crystal  system  functional  remark  result
clean (0001) surface of cobalt  Cl atom (bonded to 3 Co of the surface) of reacted HCl (split into Cl (on Co) and H (on Co)), areal coverage of 1.19 per square nanometer  r2SCAN+rVV10  other products may be lower  shortest Cl–Co_surf bond distance 2.32 Å; d_max(Cl–Co) to the surface 2.34 Å; Δz above the uppermost heavy atom of the adsorbate-free surface 1.9 Å
vacant O site with sulfur introduced, located close to where amorphous Al2O3 meets the (001) face of bixbyite In2O3  z = 0.1 Å into amorphous Al2O3, with z = 0 at interface 1  HSE  one site in one model  net spin moment, q = +2 0.00 μB; d(S–O), shortest bond of the S atom, q = +2 1.655 Å; intrinsic atomic orbital (IAO) partial charge of S in charge state +2 0.28 e
clean CoSi2(111) surface with Si–Co–Si trilayer termination  O atom (in OS; bonded to S, and to Si of the surface) of reacted SOCl2 (split into OS (on Co and Si) and 2 × Cl (on Co and Si)), areal coverage of 0.91 per square nanometer  r2SCAN ΔSCF on r2SCAN+rVV10 geometries  not checked against measurements; other products may be lower  ΔBE(O 1s) vs. O bonded to S in SOCl2(g) (adsorbate-free surface work function Φ added) -3.01 eV; initial-state contribution to the O 1s core-level shift relative to O bonded to S in gas-phase SOCl2, with the work function of the adsorbate-free surface added 0.15 eV; O 1s BE shift due to final-state effects, referenced to O bound to S in SOCl2 vapor (WF of the adsorbate-free surface added to the BE) -3.16 eV
lanthanum-substituted ZrO2 in the ferroelectric o-phase (Pca21) with a cation doping level of 6.25%, a compensating vacancy concentration of 1.56% of O sites and sequential dopant filling of adjacent (001) cation layers  fully relaxed Zr30La2O63 supercell, single-domain, x_1 along the long axis and x_3 along P, with P referenced to fluorite  LDA  not checked against measurements  d33 -4.8 pm/V; d31 1.2 pm/V; d32 -5.2 pm/V; d15 -1.8 pm/V; d24 9.7 pm/V; clamped-film piezoelectric coefficient d33,f along c -6.03 pm/V